Simulation summary

At the transition-state theory on ωB97M-V//r2SCAN+rVV10 level, the reaction O-[C3H9Si]* + Ru(EtCp)2 → O-Ru(EtCp)* + [C3H9Si]EtCp (Ru(EtCp)2 = bis(ethylcyclopentadienyl)ruthenium) at a full inhibitor layer of (dimethylamino)trimethylsilane (bound by SiMe3(NMe2) + H* → SiC3H9* + C2H7N; 3.4 per nm²) on silicon (100)-(2×1) surface in which every dimer carries one OH group and one hydrogen atom (OH always on the same side of the row) (1.18 nm² supercell, gas pressure 10 Pa) (remark: not checked against measurements; from a constrained structure, not a true saddle; with estimated vibrations) shows a log10 of the reaction probability per collision (250 °C) of -66.0.
According to transition-state theory with Eckart tunneling on ωB97M-V//ωB97X-D3(BJ), the homogeneous gas reaction in which SiF4 and Zn(C2H5)2 swap ligands to yield SiF3CH2CH3 and Zn(C2H5)F (remark: not checked against measurements) has a log10 of the reaction probability per collision (100 °C, high-pressure limit) of -16.2, a log10 of the reaction probability per collision (200 °C, high-pressure limit) of -13.9, a log10 of the reaction probability per collision (300 °C, high-pressure limit) of -12.4 and a log10 of the reaction probability per collision (400 °C, high-pressure limit) of -11.4.
At the transition-state theory with Eckart tunneling on ωB97M-V//ωB97X-D3(BJ) (ωB97X-V for some structures) level, the gas-phase reaction Ru(C6H6) + C6H5OH → RuH(OC6H5)(C6H6) (second reactant: a molecular model of a phenolic hydroxyl; surface modeled: an oxidised carbon mask, or a resist) (remark: not checked against measurements; another of the model's groups binds in the highest saddle, which may lie too low; needs a change of spin, so may be far slower; overstated, as the saddle lies below the reactants) shows a log10 of the reaction probability per collision (100 °C, singlet path, high-pressure limit) of -0.9, a log10 of the reaction probability per collision (200 °C, singlet path, high-pressure limit) of -2.0, a log10 of the reaction probability per collision (300 °C, singlet path, high-pressure limit) of -2.8 and a log10 of the reaction probability per collision (400 °C, singlet path, high-pressure limit) of -3.3.
At the transition-state theory on r2SCAN+rVV10 level, the reaction Ru(dmbd)(CO)3 → Ru(dmbd)(CO)2* + CO* (Ru(dmbd)(CO)3 = tricarbonyl(2,3-dimethylbutadiene)ruthenium) at a full inhibitor layer of acetylacetone (enol) (bound by Hacac → C5H7O2* + ½ H2; 3.4 per nm²) on TiN(100) (clean surface) (1.78 nm² supercell, gas pressure 10 Pa) (remark: not checked against measurements; from a constrained structure, not a true saddle; with estimated vibrations) shows a log10 of the reaction probability per collision (250 °C) of -37.8.